| compound | space group | system | method | remark | ⁷⁵As isotropic hyperfine coupling constant a_iso [MHz] | ⁷⁵As dipolar hyperfine coupling A_dip (A∥ = A_iso + 2A_dip) [MHz] |
|---|---|---|---|---|---|---|
| zinc-blende GaAs | F-43m, cubic | As-site O complexed with As-site Se, charge +1, spin 1/2, about Cs symmetry, nucleus: As with 4 Ga at 2.45 to 2.46 Å, 6.22 Å from the atom with the most spin, mean of 2 alike | PBEsol on HSE06 geometries | this charge is never the stable one; the isotropic part lacks core polarization; in a test radical the isotropic part was over 25% off the all-electron value | 46.8 | 6.18 |